Simulation summary

1. barium metasilicate (001)/bismuth oxyselenide (112): r2SCAN+rVV10 with HSE06 band edges valence offset (film less substrate) -2.21 eV